According to r2SCAN, tetragonal ordered Hg0.5Zn0.5PbBi2 in I-4, No. 82 (at the lattice parameters of HgZnSn2Bi4) (remark: without LO-TO splitting) has a highest Γ-point phonon frequency of 169 1/cm.